Computed values

Compound; Symmetry; System; Theory; Remark; Volume [Å³ per atom]
Al8P4As3Sb; #156; -1.5% [11-20] uniaxial strain; r2SCAN+SOC; -; 22.2
Au3MnS4; #121; -; PBEsol; -; 20.2
GaAl2NAs2; Cm; -; r2SCAN; -; 18.8
AuNbTa2; #123; -; PBEsol; -; 17.4
CsHO; #36; under biaxial strain of +1.5% in the (001) plane; LDA; -; 16.5
Sc3Sb2S; Immm; -; PET-OMAD-S (machine-learned potential); -; 21.9
Sc3Co6CdIn2; C2/m; -; PBEsol; -; 14.3
TiAg4Te2S2; #5; -; r2SCAN; -; 25.5
Pt4Pd6LiAu; I4/mmm; -; PBEsol; -; 14.7
SnNi2Hf2; #65; -; PET-OMat-S (machine-learned potential); -; 17.4
CdHg2Zn2S5; I-4m2; -; Stillinger-Weber (force field); -; 22.8
Al3Sc2YN6; #156; -; PBEsol; -; 10.3
SnSi7; #156; under biaxial strain of +1.2% in the (0001) plane; LDA; -; 21.7
BiInO2; #12; -; PBEsol; -; 16.7
Au2ZnGeS4; I-42m; -; LDA; -; 20.3
Cu5Mg; #65; -; EAM (force field); doubtful: it relaxed to a cell whose proportions differ from the given one's by over 8%; 14.0